Calculated properties

When rhombohedral SnSrAuAgCl6 in R3 is calculated with r²SCAN+D3(BJ) (remark: doubtful: the cell and its end members may not have kept one structure), the ΔH_mix relative to Ag2SrSnCl6 (R3) and Au2SrSnCl6 (R3) is 3.692 meV/atom.